Within r2SCAN, 3C-SiC (F-43m) with Bi on 3.12% of the C sites (1.5×10²¹ cm⁻³) (periodic array of neutral dopants, at the undoped r2SCAN lattice, no spin-orbit coupling) (remark: not checked against measurements) is found to have a Fermi energy measured from the bottom of the conduction band in the dopant-free host with as many added electrons and a uniform neutralizing background of 0.644 eV.